DFT results

WTe2 on WSeTe by r2SCAN+rVV10 → binding energy 17.4 meV/Å², spacing 3.92 Å, interface dipole 0.0364 eV
junction between GaAs and Al₀.₂₅Ga₀.₇₅As₀.₀₆₂₅P₀.₉₃₇₅, pseudomorphic on GaAs(001) by HSE06+SOC → electron barrier from the first layer into the second -0.00510 eV, hole barrier from the first layer into the second 0.405 eV, calculated first layer's gap 1.30 eV, calculated second layer's gap 1.70 eV